glassy AlF$_{3}$, ligand transfer F* + B(CH3)3 → CH3* + BF(CH3)2, which hands CH3 to a top Al atom (originally bonded to 5 F), 1.39 nm^2 surface supercell
functional: r2SCAN+rVV10
remark: one site of one small amorphous model
C-Al distance at the transition state (a bond that the reaction forms): 2.00 Å
B-F distance at the transition state (a bond that the reaction forms): 1.46 Å
B-C distance at the transition state (a bond that the reaction breaks): 2.30 Å
F-Al distance at the transition state (a bond that the reaction breaks): 1.91 Å
lower bound on the transition state's imaginary frequency: 167 cm-1

fluorinated α-Al$_{2}$O$_{3}$(0001) with 10.2 F/nm², ligand transfer F* + Zn(C2H5)2 → C2H5* + ZnF(C2H5), which hands C2H5 to a top Al atom (originally bonded to 2 O and 2 F), 1.37 nm^2 surface supercell
functional: r2SCAN+rVV10
remark: the starting site has a lower form
C-Al distance at the transition state (a bond that the reaction forms): 2.01 Å
Zn-F distance at the transition state (a bond that the reaction forms): 1.95 Å
Zn-C distance at the transition state (a bond that the reaction breaks): 2.40 Å
F-Al distance at the transition state (a bond that the reaction breaks): 1.77 Å
lower bound on the transition state's imaginary frequency: 32 cm-1